{"formula": "clean Ru(0001)", "case": "surface Ru atom (bonded to 9 Ru, and to Se of the adsorbate; level with the adsorbate-free surface's top heavy atom) beside reacted H2Se (split into Se (on Ru) and 2 × H (on Ru)), 0.99 nm⁻² coverage", "xc": "PBEsol ΔSCF on r²SCAN+rVV10 geometries", "remark": "its lab check passed, but had no case like this; other products may be lower", "core-level Ru 3d5/2 binding energy (from the Fermi level, calibrated to one measured line) [eV]": 279.73, "core-level Ru 3d5/2 binding-energy shift (relative to the substrate's own line) [eV]": -0.27}
{"formula": "In2O3 (amorphous)", "case": "O atom (bonded to 3 In at 2.05 to 2.15 Å), defect-free quenched configuration #2", "xc": "r2SCAN", "remark": "such values missed their lab check; a learned potential made the glass", "quadrupole coupling C_Q of ¹⁷O [MHz]": -3.76, "field-gradient asymmetry η": 0.85}
{"formula": "amorphous Al2O3 with 7.2 OH/nm²", "case": "reaction B2H6 → B2H6* (in which its B-H bond parts), at a gas pressure of 10 Pa, in a 1.11 nm² simulation cell", "xc": "transition-state theory on HSE06-D3(BJ)//r²SCAN+rVV10", "remark": "r2SCAN+rVV10 missed its lab check on sticking probabilities; includes a surface proton's move; one patch of a glass that a learned potential made; the slab has a lower form; with estimated vibrations", "Arrhenius activation energy of the reaction from the adsorbed state (250 °C) [eV]": 0.45, "log10 of the rate constant of the reaction from the adsorbed state in s⁻¹ (250 °C)": 7.6, "log10 of the forward rate per site in s⁻¹, ignoring the reverse reaction (250 °C)": 1.5}
{"formula": "(20-21)[1-210] symmetrical tilt boundary in hexagonal close-packed rhenium", "xc": "r²SCAN + Landauer transport", "remark": "this method missed its lab check", "specific resistance [fΩ m²]": 0.921, "mean electron reflection probability [%]": 51.3, "Landauer conductance per area [×10¹⁵ S/m²]": 0.5566}
{"formula": "nitrogen substituting for oxygen in amorphous indium gallium oxide with In:Ga = 3:1", "case": "oxygen position formerly bound to one gallium (1.95 Å) and three indium atoms (2.14, 2.26, 2.45 Å)", "xc": "r2SCAN", "remark": "a learned potential made the glass; not checked against measurements, and a related check on crystals missed; one site in one model", "transition level above valence band (+1/-1) [eV]": 0.78}
{"formula": "gas-phase dissociative electron attachment e⁻ + Si(NH2)(NMe2)2 → Si(NMe2)2 + NH2⁻", "xc": "PBE0-D3(BJ)//ωB97X-D3(BJ)", "remark": "not checked against measurements", "thermochemical threshold energy at 0 K [eV]": 2.04}
{"formula": "Ti substitutionals on Si sites at the (113) TB in C54 TiSi2", "case": "1.4 nm⁻² solute, setting a < b < c", "xc": "LAK + Landauer transport", "remark": "the same calculation in r2SCAN missed its lab check on pure metals' clean boundaries; may not be converged", "specific resistance added to the clean boundary's [fΩ m²]": 0.080, "specific resistance [fΩ m²]": 1.74, "mean electron reflection probability [%]": 51.3, "Landauer conductance per area [×10¹⁵ S/m²]": 0.2945}
{"formula": "electron-impact cracking of IrF3(NH2) gas to IrF3⁺ + NH2 + 2e⁻", "xc": "r²SCAN-D4//ωB97X-D3(BJ)", "remark": "not checked against measurements; includes a large, rough spin-orbit shift; a ground state's spin is unsure", "thermochemical threshold energy at 0 K [eV]": 13.99}
{"formula": "4H-CSi", "case": "Fe-on-Si substitution, polytype: 4H, site: Si (hexagonal), charge: +1, unpaired electrons: 1, defect conc.: 1E20/cm³, free-carrier scattering: not included", "xc": "r²SCAN + T-matrix and Boltzmann transport", "remark": "this method missed its lab check on dopants that give free carriers; the defect's scattering is probably a little low; leaves out scattering by the defect's spin or reorientation", "lattice thermal conductivity at 300 K (perpendicular to c) [W/(m K)]": 243, "lattice thermal conductivity at 300 K (along c) [W/(m K)]": 215}
{"formula": "O vacancy near the amorphous HfO2/amorphous Al2O3 interface", "case": "site in the amorphous Al2O3 film, 0.5 Å off interface 2, bonds to 2 aluminum and 1 hafnium", "xc": "HSE06", "remark": "one site in one model", "net spin moment (charge state 0) [μB]": 0.00, "shortest distance across the vacancy, Al-Hf (charge state 0) [Å]": 2.90}
{"formula": "GeO2 on Ge(001) (model 2)", "case": "model's 63 O atoms bonded to two Ge in the amorphous GeO2 in a stack", "xc": "PBEsol on HSE06 geometries", "remark": "atoms' shifts narrowly missed their lab check; one small model of the interface", "mean initial-state O 1s binding-energy shift (relative to the mean line inside the amorphous GeO2) [eV]": -0.01, "lowest initial-state O 1s binding-energy shift (relative to the mean line inside the amorphous GeO2) [eV]": -0.44, "highest initial-state O 1s binding-energy shift (relative to the mean line inside the amorphous GeO2) [eV]": 0.25}
{"formula": "Si(100)-(2×1), with one Cl on each dimer atom", "case": "GeCl4 adsorbed, 1.18 nm² cell", "xc": "r²SCAN+rVV10", "shortest distance from the molecule's Cl to the surface's Cl [Å]": 3.55}
{"formula": "bare RuAl(110) surface", "case": "C atom (in C6H18N3Sn; bonded to 3 H and N; C-N 1.47 Å) of reacted Sn(NMe2)4 (split into C6H18N3Sn (on Al and Ru) and C2H6N (on Al and Ru)), 1.00 nm⁻² coverage", "xc": "RPBE ΔSCF on r²SCAN+rVV10 geometries", "remark": "not checked against measurements; other products may be lower", "core-level C 1s binding-energy shift (relative to C bonded to 3 H and N in gaseous Sn(NMe2)4, after adding the adsorbate-free surface's work function) [eV]": -1.16}
{"formula": "wz-AlN:Mg,Ti with 4.17% Mg and 4.17% Ti as percentages of all cation sites", "case": "no applied stress, one SQS realization with cell contents Al44Mg2Ti2N48", "xc": "r²SCAN+rVV10", "remark": "this method missed its lab check", "electromechanical coupling kt² [%]": 7.8}
{"formula": "a-Si3N4 with 4.3 NH2/nm² and 4.3 NH/nm²", "case": "reaction N-H* + Hf(MeCp)2Me2 → N-Hf(MeCp)2Me* + CH4 (Hf(MeCp)2Me2 = dimethylbis(methylcyclopentadienyl)hafnium) at a full inhibitor layer of acetic acid (bound by AcOH + NH2* → C2H3O2* + NH3; 4.3 per nm²), at a gas pressure of 10 Pa, in a 1.16 nm² simulation cell", "xc": "transition-state theory on r²SCAN+rVV10", "remark": "not checked against measurements; a spectator ligand has slipped on or left its metal; its edge-sharing tetrahedra may be unusually reactive; one patch of a glass that a learned potential made; the slab has a lower form; with estimated vibrations", "log10 of the net rate per site in s⁻¹, ignoring competing reactions (150 °C)": -23.1, "log10 of the net rate per site in s⁻¹, ignoring competing reactions (250 °C)": -19.3, "log10 of the net rate per site in s⁻¹, ignoring competing reactions (350 °C)": -16.7}
{"formula": "Mo", "sg": "Im-3m, No. 229", "case": "H interstitial", "xc": "r2SCAN", "remark": "not checked against measurements", "formation energy relative to that of H's most stable site [eV]": 0.00}